[r²SCAN+rVV10] I4/mmm SrO2(001) on Pmc21 AlGaN2(010) [wurtzite (10-10)]: W_sep = 0.94 J/m2, d_min (film–substrate) = 1.99 angstrom, interface dipole = -1.69 eV
[r²SCAN+rVV10] cubic GaN(110)/cubic Y2O3(110) interface: W_sep = 1.63 J/m2, d_min (film–substrate) = 1.86 angstrom, interface dipole = 2.18 eV
[r²SCAN+rVV10] P21 HfZrO4(10-2) [ferroelectric hafnia (210)] on C2/c Ta2O5(100): W_sep = 2.10 J/m2, d_min (film–substrate) = 1.99 angstrom, interface dipole = -1.72 eV
[r²SCAN+rVV10] cubic InAs(110)/tetragonal AlInAs2(100) [zincblende (110)] interface: W_sep = 1.64 J/m2, closest approach of atoms across the junction = 2.45 angstrom, interface dipole = -0.19 eV
[r²SCAN+rVV10] hexagonal BN(0001)/orthorhombic Pb3O4(110) interface: W_sep = 0.31 J/m2, d_min (film–substrate) = 3.14 angstrom, interface dipole = -0.19 eV
[r²SCAN+rVV10] In(101) on GaN(10−10) (wurtzite structure) (remark: this method failed its lab check): W_sep = 1.25 J/m2, work of adhesion (limited to the metal's work of cohesion) = 1.03 J/m2, contact angle = 0 °
[r²SCAN+rVV10] monoclinic Cu2GeS3(010)/SnSe(100) [Pnma] interface: W_sep = 0.36 J/m2, d_min (film–substrate) = 2.49 angstrom, interface dipole = 1.06 eV
[r²SCAN+rVV10] I4/mmm Ca4As2O(001) on I-4 BPO4(100): W_sep = 0.34 J/m2, d_min (film–substrate) = 2.45 angstrom, interface dipole = 0.48 eV